DFT results

Task: estimate the HSE06+D3 result for a sheet of Bi2Sb2STe5 in P2/m (2 layers).
Answer: mean nearest-neighbor separation 2.992 Å, thickness excluding van der Waals radii 17.67 Å and average layer spacing d_avg 10.25 Å